Simulation summary

Q: What does DFT (r2SCAN) give for Ti3NbC4 (Cmmm)?
A: The resistivity times mean free path along worst axis is 12.8 ×10⁻¹⁶ Ω m².

Q: What does DFT (r2SCAN) give for orthorhombic LaYCu10 (#47)?
A: The permittivity at 633 nm (ε1) is -7.3 and the permittivity at 633 nm (ε2) is 8.9.